First-principles data

Li2CaSe2 (P-3m1, #164) was studied in r²SCAN+rVV10, where its hole effective mass (harmonic mean over directions) equals 0.536 mₑ.